Crystal  Space group  System  Functional  Remark  Highest-frequency Γ mode without LO–TO splitting [cm-1]
cubic caesium lead chloride  -  -2% biaxial strain in the (001) plane  PBEsol  without LO-TO splitting  174
Rb2Sn2O3  R-3m  +1.2% shear strain between [1-100] and [0001]  PBEsol  without LO-TO splitting  674